At the LAK on r²SCAN geometries level, an O atom (bonded to 2 Ga and 1 Zn; 3.35 Å from the defect) at an O vacancy (charge 0; the missing O was bonded to 2 In and 1 Ga; nearest metals In at 1.3 Å, In at 1.8 Å, Ga at 2.9 Å, Zn at 3.3 Å and Zn at 3.5 Å) in amorphous multicomponent oxide with In, Ga and Zn cations in a mole ratio of 1:3:2 (remark: such values missed their lab check; a learned potential made the glass) shows an oxygen-17 quadrupolar coupling C_Q of 4.65 MHz.
At the transition-state theory with Eckart tunneling on PBE0-D3(BJ)//ωB97X-D3(BJ) level, the gas-phase formation of SiH3CH3 and AlH2(CH3) from SiH2(CH3)2 and AlH3 via ligand exchange (remark: not checked against measurements) shows a log10 of the high-pressure-limit rate constant (cm³ molecule⁻¹ s⁻¹) at 100 °C of -23.7, a log10 of the high-pressure-limit rate constant (cm³ molecule⁻¹ s⁻¹) at 200 °C of -21.5, a log10 of the high-pressure-limit rate constant (cm³ molecule⁻¹ s⁻¹) at 300 °C of -20.1 and a log10 of the high-pressure-limit rate constant (cm³ molecule⁻¹ s⁻¹) at 400 °C of -19.1.
According to r²SCAN with half a core hole, an O atom (neighbours Ga at 1.86 Å (which has 4 O), Ga at 1.92 Å (4 O), Ga at 1.95 Å (5 O)) in indium gallium oxide (amorphous, 2 In per 1 Ga) (defect-free, melt-quenched sample 1, broadened by 1 eV, energy scale aligned to the experimental peak of ZnO) (remark: such values missed their lab check; a learned potential made the glass) has an O K-edge absorption onset at a cross section of 0.25 Mb of 533.15 eV, a center of gravity of the O K-edge absorption from 528 to 548 eV of 539.06 eV, an O K-edge XANES peak energy (peak 1 of 3) of 535.7 eV, a position of the 2nd of 3 oxygen K-edge absorption peaks of 537.5 eV and a hν at O K-edge XAS peak 3 of 3 of 540.1 eV.
At the DD-PBE0 on HSE06 geometries level, the Au_Si defect in 3C-silicon carbide (3C polytype, charge 0, spin 3/2, about Td symmetry, nucleus: Si with 4 C at 1.88 to 1.89 Å, 5.34 Å from the atom with the most spin, mean of 12 alike) (remark: the isotropic part lacks core polarization) shows an A_iso(²⁹Si) of 0.66 MHz and an axial spin-dipolar term b of the ²⁹Si A-tensor (A∥ = a_iso + 2b) of -0.12 MHz.
At the r²SCAN+rVV10 level, initially bare Au(111), after adsorbing 27.5 F per nm² (0.87 nm² cell) (remark: a rebuilt layer, which a real surface needn't reach) shows a mean net atomic charge (Bader) of added F with 2 Au neighbors of -0.58 e and a mean F-Au bond distance for added F coordinated to 2 Au of 2.124 Å.
According to RPBE on rescaled r²SCAN geometries, an added nitrogen atom in amorphous Ru37Ta37N26 (average over simulation cells, zero-point energy not included) (remark: not checked against measurements; a learned potential made the glass) has a solution energy E_sol at the lowest-energy site (per atom, referenced to N2 gas) of -0.72 eV.
At the PBEsol ΔSCF on r²SCAN+rVV10 geometries level, a Cl atom (bonded to Ge of the surface; accepting an H bond from O) of reacted HCl (split into Cl (on Ge) and H2O (with OH from the slab, with no bond to the surface)) on Ge(100)-(2×1) with every dimer capped by one OH and one H, the OH groups aligned on one side of the row (adsorbed at an areal density of 0.78/nm²) (remark: not checked against measurements; other products may be lower) shows a Cl 2p3/2 core-level shift (CLS) from the line of Cl bound to H in gas-phase HCl of -3.87 eV.
At the CCSD(T)//ωB97X-D3(BJ) level, the gas-phase ion-pair formation e⁻ + Ag(dmae) → Ag⁻ + dmae⁺ (rearranged) + e⁻ (dmae: 2-dimethylaminoethoxo) (remark: not checked against measurements) shows a thermodynamic threshold energy at 0 K of 5.67 eV.
According to PBEsol on r²SCAN geometries, the Nb_Ti defect in RuTi [Pm-3m] (remark: not checked against measurements) has a Nb impurity formation energy, referenced to bulk Nb and bulk Ti of 0.99 eV.
According to DD-PBE0 on HSE06 geometries, the In_Si-Te_Si associate in diamond cubic silicon (charge 0, spin 1/2, about C3v symmetry, nucleus: Si with 4 Si at 2.35 to 2.36 Å, 3.63 Å from the atom with the most spin, mean of 6 alike) (remark: the cell is far too small for this state; the isotropic part lacks core polarization) has an A_iso(²⁹Si) of -10.4 MHz and an axial spin-dipolar term b of the ²⁹Si A-tensor (A∥ = a_iso + 2b) of -0.49 MHz.
At the r²SCAN level, Mn on Ga's site next to Si on Ga's site in wurtzite GaN [P63mc] (charge +1, Cs symmetry, local vibrational mode: the 5th highest of 8, mostly of atoms other than the defect's Si, in a phonon gap) (remark: its lab check passed, but had no case like this) shows a harmonic wavenumber of 471 cm^-1, a harmonic wavenumber for ²⁸Si → ³⁰Si isotopic substitution at the Si atom of the defect of 470 cm^-1 and a ν̃_harm (¹⁴N → ¹⁵N at an N 1.75 Å from the defect Si) of 463 cm^-1.
At the RPBE//r²SCAN+rVV10 level, the ligand transfer F* + B(NMe2)3 → NMe2* + BF(NMe2)2, which hands NMe2 to a top La atom (originally bonded to 9 F) on LaF3 (0001) (cell area 1.33 nm²) (remark: not checked against measurements; other bonds change too) shows a ΔE (separated reactants → separated products) of 1.53 eV, a reaction energy with products still adsorbed, relative to the separated reactants of 2.40 eV and an energy change on desorption of the gaseous product of -0.87 eV.
At the r²SCAN+rVV10 level, 1L-GaS on polar 1L-CuGaP2Se6 ((√3×√3)R30° on (1×1) supercells, strain on the polar layer, polarization reversed from away from GaS to toward GaS) (remark: not checked against measurements) shows an energy change ΔE of -0.96 meV/Å², a change in the vacuum-to-vacuum electrostatic potential difference, Δ(φ_above − φ_below) of 0.679 V, a CBO change (GaS minus polar layer) of -0.380 eV and a relative electrostatic potential shift ΔV_avg (GaS atomic-site average minus polar-layer atomic-site average) of 0.316 V.
At the r²SCAN level, one F atom captured by the C monovacancy in tungsten carbide [P-6m2] (F coordinated by 6 W and 8 C, vacancy formation energy included, F from HF releasing H2, removed C referenced to elemental C) (remark: not checked against measurements) shows a solution energy E_sol excluding zero-point energy of 3.18 eV and a zero-point-corrected energy of solution ΔE_sol of 3.13 eV.
At the HSE06 on r²SCAN geometries level, a Ga atom (bonded to 4 O at 1.82 to 1.89 Å) in amorphous Ga2O3 (defect-free, quenched sample 7) (remark: such values missed their lab check; a learned potential made the glass) shows a ⁷¹Ga quadrupole coupling C_Q (eQV_zz/h) of -11.6 MHz.
At the ωB97M-V//r²SCAN+rVV10 level, the ligand transfer F* + Ga(CH3)3 → CH3* + GaF(CH3)2, which hands CH3 to a top Al atom (originally bonded to 6 F) on 6-fold site of α-AlF3(01-12) (cell area 1.92 nm²) (remark: r2SCAN+rVV10 missed its lab check on barriers; a higher saddle may lie on the way; the barrier may be largely the molecule's release from another site; the saddle may be that of another motion) shows an intrinsic activation energy (relative to the adsorbed reactant) of 1.30 eV, an energy of the TS referenced to the separated reactants of -0.09 eV and an activation energy of the reverse reaction, measured from the adsorbed products of 1.46 eV.